Simulation summary

Calculations on interstitial B at the Σ9 (221)[1-10] symmetric tilt grain boundary in CsCl-type NiAl (one B atom per 0.25 nm² of boundary, pulled along its normal at 0 K with the lateral lattice held, 56-site bicrystal 4.0 Å across at its narrowest with boundaries 14 Å apart, strain counted from the clean bicrystal's length) with r2SCAN (remark: a lower structure of the boundary may exist) yield a distance between the Al-Ni neighbours that the load stretches most (at 0% strain) of 2.39 Å and a radius of the largest void, to the nearest nucleus (at 0% strain) of 2.1 Å.